At the HSE06 level, C₂₄H₂₄N₄O₄Si (space group P1̄, #2) shows a calculated band gap of 4.06 eV.